According to DFT (r2SCAN), a pair made of a Be atom occupying an In lattice site and antisite P on the In sublattice in zinc-blende InP in No. 216 (charge +1, Cs symmetry, local vibrational mode: the 13th highest of 14 found about its light atoms, in a phonon gap) (remark: further local modes may be missing; the cell may be too small) has a proportion of the vibrational mode's kinetic energy localised on the phosphorus of the defect of 0.22, a proportion of the vibrational mode's kinetic energy localised on the phosphorus neighbour with the greater share among the 2 at 2.27 Å from the defect's phosphorus of 0.21, a fractional contribution to the mode kinetic energy from the lesser contributor of 2 phosphorus atoms 2.27 Å from the defect's phosphorus of 0.14, a squared amplitude of the normalized mass-weighted eigenvector on an In atom close to the defect of 0.06, a fractional contribution to the mode kinetic energy from one P neighbor 2.29 Å from the defect's P of 0.04 and a fractional contribution to the mode kinetic energy from one P neighbor 2.28 Å from the defect's P of 0.04. At the DFT (r2SCAN) level, vacancy-mediated Sb diffusion in NbAl₃ in No. 139 (on Al's site, paired with a vacancy of Al) (remark: not checked against measurements; activation energies built on it missed their lab check) shows an Em in the (001) plane of 1.24 eV, an upper limit on the migration energy for diffusion in all three dimensions of 2.13 eV and a maximum saddle-point energy of the dopant-moving jumps, with the lowest dopant–vacancy pair as zero of 1.22 eV. At the PBEsol on HSE06 geometries level, a pair made of a Si atom occupying a Hf lattice site and a Sn atom occupying a Hf lattice site in monoclinic HfO₂ (charge +1, spin 1/2, about C1 symmetry, nucleus: Hf with 7 O at 2.04 to 2.21 Å, 2.18 Å from the atom with the most spin) (remark: the isotropic part lacks core polarization) shows an isotropic component of the ¹⁷⁷Hf hyperfine tensor of -14.5 MHz and a dipolar ¹⁷⁷Hf hyperfine coupling constant T (A∥ = a_iso + 2T) of -0.71 MHz. At the DFT (r2SCAN) level, an O atom (bonded to 1 In and 2 Ga; 2.81 Å from the defect) at an O vacancy with one H 2.8 Å away (charge -1; as H on metal; the missing O was bonded to 2 Ga and 2 Zn; the metals nearest to the vacant site are Ga at 1.5 Å, Ga at 1.6 Å, Zn at 2.5 Å, Zn at 2.8 Å and Ga at 3.6 Å) in amorphous InGaZnO4 of low density (5.24 g/cm³) (remark: not checked against measurements; a learned potential made the glass; metals trap two of the electrons, and in HSE06 such forms are almost never as stable as charge +1; without the cell's charged background, about 0.2 eV higher per unit of positive charge; with the core hole its sign may differ) shows an initial-state O 1s core-level binding energy shift relative to the O average in the defect-free film of 0.28 eV and an initial-state O 1s core-level binding energy shift relative to the same atom in the defect-free structure of -0.19 eV. At the DD-RSH-CAM level, interstitial Ag in GaAlSb2 in P-4m2 (an ordered alloy) (remark: a lower state may be missing; a further charge may be stable; this method missed its lab check) shows a most positive stable charge of 1 e. According to HSE06 ΔSCF on r2SCAN+rVV10 geometries, an O atom (bonded to O, and to N of the surface) of intact adsorbed O2 on clean GaN(10-10) surface (coverage 1.01 per nm²) (remark: not checked against measurements; less sure, as electrons probably drifted into a level that the hole pulls down) has an O 1s binding energy shift relative to O bonded to 2 H in gas-phase H₂O of -1.96 eV. According to r2SCAN+rVV10, the etch step (*O)2SiF2 + Cl(g) → (*O)SiClF2 + *O• (Cl• breaking the Si-O back bond, from the Si side) on amorphous SiO2 with 4.1 F per nm² (at a site where one Si atom starts bonded to F at 1.56, F at 1.58, O at 1.60, O at 1.61 Å, 1.45 nm² cell) (remark: this method missed its lab check on barriers; a lower path may exist; one patch of a glass that a learned potential made; one site of one small amorphous model; semilocal DFT tends to lower or remove radicals' barriers; the surface is metastable, as it has a lower form; without the halogen atom's spin-orbit coupling) has an ETS − E_separated reactants of 1.39 eV. According to hybrid DFT (HSE06), a Ru atom occupying a Cd lattice site in cubic CdTe (net spin 4 μB at charge 0 and 3 μB at charge -1) (remark: such values missed their lab check) has a Franck–Condon energy EFC in final charge state 0, from the ground-state geometry of initial charge state -1 of 0.13 eV, a Huang–Rhys factor in charge state 0, starting from the geometry of charge state -1 of 9.6, an accepting-mode phonon energy ħΩ for charge state 0, along the 0/-1 configuration coordinate of 12 meV, a Franck–Condon energy EFC in final charge state -1, from the ground-state geometry of initial charge state 0 of 0.14 eV, a Huang–Rhys factor in charge state -1, starting from the geometry of charge state 0 of 9.5 and an accepting-mode phonon energy ħΩ for charge state -1, along the 0/-1 configuration coordinate of 13 meV. At the optB88-vdW//rev-vdW-DF2 level, CH₃CH(CH₂)CH₃ on Al-terminated θ-CuAl₂(001) with 8.2 preadsorbed N atoms per nm² (1.46 nm² cell) (remark: the same calculation in rev-vdW-DF2 missed its lab check on clean surfaces; the surface itself rearranges; the layer rearranges into a higher form than its reference, and a lower one may exist; the layer has a lower arrangement that the search missed; the search may have missed a lower arrangement of the layer; may include a further rebuilding of the surface) shows a formation energy referenced to gas-phase CH₄ and H₂ of 1.74 eV and a change in adsorption energy relative to the clean surface (positive = weaker binding) of -0.13 eV. At the HISS level, S on C's site near the interface of SiO2 on the polar faces of 4H-SiC (1.2 Å into the 4H-SiC from interface 1, the Si face, (0001), of 4H-SiC against SiO2, at a site bonded to 4 Si, Fermi level at the VBM of 4H-SiC, against orthorhombic S8 and graphite) (remark: one site in one model; not checked against measurements) shows a formation energy of the defect with charge q = +2 of -2.26 eV, a formation energy of the defect with charge q = +1 of 0.70 eV and a formation energy of the defect with charge q = 0 of 3.69 eV. At the rev-vdW-DF2 level, the reaction Rh(EtCp)(chd)* + O* → Rh(chd)* + cyclo[C(CH2CH3)(O)CHCHCHCH]* on Rh(211) precovered with 7.9 O per nm² (1.78 nm² cell, chd: 1,3-cyclohexadiene) (remark: this method missed its lab check on clean surfaces' barriers; the layer rearranges into a higher form than its reference, and a lower one may exist; an adsorbate's ring lies on the surface, and has nearly left its metal; the surface itself rearranges; DFT didn't follow the whole path) shows an activation energy Ea (reference: reactants adsorbed separately) of 1.56 eV. At the ωB97M-V//r2SCAN+rVV10 level, the ligand transfer F* + SiHCl(CH3)2 → Cl* + SiHF(CH3)2, which hands Cl to a top Sc atom (originally bonded to 5 F) on ScF3(100) at its fivefold site (1.62 nm² cell) (remark: not checked against measurements) shows a most strongly bound state energy found, relative to the isolated reactants of -1.67 eV and a reaction energy from the most stable bound state found to the separated products of 1.28 eV. At the RPBE//rev-vdW-DF2 level, the reaction Ru(PhEt)* → Ru(cyclo[C(CH2CH2)CHCHCHCHCH])* + H* on Ru(10-15) precovered with 13.3 O per nm² (1.35 nm² cell, PhEt: ethylbenzene) (remark: the layer rearranges into a higher form than its reference, and a lower one may exist; the surface itself rearranges; the search may have missed a lower arrangement of the layer) shows a reverse Ea relative to isolated adsorbed products of 1.13 eV. At the hybrid DFT (HSE06) level, a regular Hf atom (as a self-trapping site) near the interface of amorphous HfO2 on amorphous In3GaZn2O8 (4.0 Å into the amorphous HfO2 from interface 2, at a site bonded to 5 O) (remark: one site in one model; shallow levels aren't counted) shows a lowest-formation-energy charge state across the whole amorphous In₃GaZn₂O₈ band gap of 0.00 e. At the r2SCAN+rVV10 level, initially bare β-Si3N4(10-10), after adsorbing 3.0 HBr per nm² (1.32 nm² cell) (remark: a rebuilt layer, which a real surface needn't reach) shows a ⟨q_Bader⟩ before modification, surface Si sites taking up 1 added Br of 3.12 e, a mean Bader charge of surface Si bonded to 1 added Br, after modification of 3.12 e, a pre-modification average Si–N back-bond distance (bonds that remain unbroken) at surface Si sites that bind 1 added Br of 1.666 Å and a final mean length of surviving Si–N back bonds at surface Si coordinated by 1 added Br of 1.724 Å. According to transition-state theory with Eckart tunneling on ωB97M-V//ωB97X-D3(BJ), the gas-phase abstraction Ga(C2H5)3 + CF3 → Ga(CH3CH)(C2H5)2 + CHF3 has a base-10 logarithm of the limiting high-pressure rate constant k∞ in cm³ molecule⁻¹ s⁻¹ at 100 °C of -16.1, a base-10 logarithm of the limiting high-pressure rate constant k∞ in cm³ molecule⁻¹ s⁻¹ at 200 °C of -15.7, a base-10 logarithm of the limiting high-pressure rate constant k∞ in cm³ molecule⁻¹ s⁻¹ at 300 °C of -15.4 and a base-10 logarithm of the limiting high-pressure rate constant k∞ in cm³ molecule⁻¹ s⁻¹ at 400 °C of -15.2.